First-principles data

1. ordered Ta$_{0.5}$Nb$_{0.5}$N [Pmc2$_1$], (010) surface plane, 17.2 Å film: rev-vdW-DF2 density of states within about 0.2 eV of the Fermi level 0.362 states/eV per atom
2. TaB (tantalum boride), slab model of the (001) surface, about 8 Å thick, with W for the outermost Ta: RPBE density of states within about 0.2 eV of the Fermi level 0.525 states/eV per atom
3. SrCa$_5$ intermetallic [C2/m], (100) surface plane, 6.5 Å film: DFT (PBEsol) (remark: doubtful) density of states within about 0.2 eV of the Fermi level 0.850 states/eV per atom
4. C49 TiSi$_2$ [Cmcm], (100) surface plane, 7.1 Å film: RPBE density of states within about 0.2 eV of the Fermi level 0.637 states/eV per atom
5. Ta2AsP [Imm2]: RPBE density of states within about 0.2 eV of the Fermi level 0.137 states/eV per atom
6. W2MoSi6 [C2/m], (100) surface, 7.8 Å film: DFT (PBEsol) density of states within about 0.2 eV of the Fermi level 0.574 states/eV per atom
7. LaNi$_2$P$_2$ (lanthanum nickel phosphide) [I4/mmm], (100) surface plane, 5.9 Å film: DFT-LDA density of states within about 0.2 eV of the Fermi level 0.826 states/eV per atom
8. tetragonal GdC$_2$: r²SCAN+rVV10 (remark: not the ground state) density of states within about 0.2 eV of the Fermi level 0.264 states/eV per atom, mean Fermi velocity 8.681 10⁵ m/s, spin polarisation near the Fermi level -9.84 %, largest spin moment on one atom 6.758 μB
9. Pt2CdSn [P-6m2], (11-20) surface, 6.2 Å film: r2SCAN meta-GGA (remark: doubtful) density of states within about 0.2 eV of the Fermi level 0.388 states/eV per atom
10. In$_2$Bi intermetallic [P-6m2], (11-20) surface plane, 5.4 Å film: r2SCAN meta-GGA density of states within about 0.2 eV of the Fermi level 0.390 states/eV per atom
11. CuSe2 [Pnnm], (010) surface, 6.1 Å film: DFT (PBEsol) density of states within about 0.2 eV of the Fermi level 0.511 states/eV per atom
12. PdHg intermetallic, slab model of the (110) surface, about 11 Å thick, with Zn for the outermost Hg: DFT (PBE) (remark: doubtful) density of states within about 0.2 eV of the Fermi level 0.350 states/eV per atom
13. ordered Zr$_{0.5}$Ti$_{0.5}$Te$_2$ [P2/m], 2D sheet, 2 layers: PBE+D3(BJ) (remark: doubtful: the k-mesh, or the interpolation on it, may be too coarse) density of states within about 0.2 eV of the Fermi level 0.340 states/eV per atom
14. CsFe$_2$As$_2$ (cesium iron arsenide) [I4/mmm], (101) surface plane, 10.8 Å film: r2SCAN meta-GGA density of states within about 0.2 eV of the Fermi level 0.407 states/eV per atom, spin polarisation near the Fermi level -0.79 %, largest spin moment on one atom 2.470 μB
15. VPdNi intermetallic [Imm2], (110) surface plane, 6.5 Å film: DFT (PBEsol) density of states within about 0.2 eV of the Fermi level 1.009 states/eV per atom
16. Sn$_2$PbSi (tin lead silicide) [R3m], (11-20) surface plane, 4.5 Å film: DFT (PBEsol) (remark: doubtful) density of states within about 0.2 eV of the Fermi level 0.558 states/eV per atom
17. LaFe$_2$Si$_2$ (lanthanum iron silicide) [I4/mmm], (100) surface plane, 6.1 Å film: DFT-LDA (remark: doubtful) density of states within about 0.2 eV of the Fermi level 1.383 states/eV per atom
18. AlW$_2$ intermetallic [Fmmm], (001) surface plane, 13.1 Å film: r2SCAN meta-GGA density of states within about 0.2 eV of the Fermi level 0.783 states/eV per atom
19. LiGaTe$_2$ (lithium gallium telluride) [R3m]: optB86b-vdW (remark: doubtful) density of states within about 0.2 eV of the Fermi level 0.049 states/eV per atom
20. MoCo [P4/mmm], (101) surface, 12.8 Å film: AM05 density of states within about 0.2 eV of the Fermi level 0.990 states/eV per atom
21. Mo, (110) surface plane, 6.6 Å film: DFT (PBE) density of states within about 0.2 eV of the Fermi level 0.977 states/eV per atom
22. Bi-I, (11-20) surface plane, 11.3 Å film: DFT (PBEsol) (remark: doubtful) density of states within about 0.2 eV of the Fermi level 0.131 states/eV per atom
23. ZrTiGe$_2$Si$_2$ [F222]: DFT (PBE) density of states within about 0.2 eV of the Fermi level 0.359 states/eV per atom
24. MoCo$_2$B$_4$ (molybdenum cobalt boride) [Immm], (001) surface plane, 18.6 Å film: PW91 density of states within about 0.2 eV of the Fermi level 0.359 states/eV per atom
25. CsCl-type SiCo [Pm-3m], (110) surface, 13.8 Å film: DFT (PBEsol) density of states within about 0.2 eV of the Fermi level 0.664 states/eV per atom, spin polarisation near the Fermi level -22.78 %, largest spin moment on one atom 0.578 μB
26. Nb3MoCN2 [I4mm]: DFT (PBEsol) density of states within about 0.2 eV of the Fermi level 0.527 states/eV per atom
27. Co$_2$FeSi (cobalt iron silicide) [Fm-3m], (110) surface plane, 6.0 Å film: DFT-LDA density of states within about 0.2 eV of the Fermi level 0.909 states/eV per atom, spin polarisation near the Fermi level -33.68 %, largest spin moment on one atom 2.753 μB
28. W2MoN3 [P-6m2], (11-20) surface, 8.5 Å film: r2SCAN meta-GGA density of states within about 0.2 eV of the Fermi level 0.449 states/eV per atom
29. FeNiS$_4$ (iron nickel sulfide) [P2/m], (110) surface plane, 8.1 Å film: optB88-vdW (remark: doubtful) density of states within about 0.2 eV of the Fermi level 0.548 states/eV per atom
30. ThBiSe (thorium bismuth selenide) [P4/nmm], (101) surface plane, 11.6 Å film: r²SCAN+rVV10 (remark: doubtful) density of states within about 0.2 eV of the Fermi level 0.326 states/eV per atom
31. rock-salt HfN, (001) surface plane, 6.7 Å film: DFT (PBEsol) density of states within about 0.2 eV of the Fermi level 0.336 states/eV per atom
32. AgSc intermetallic, slab model of the (110) surface, about 7 Å thick, with Zn for the outermost Sc: DFT (PBEsol) density of states within about 0.2 eV of the Fermi level 0.593 states/eV per atom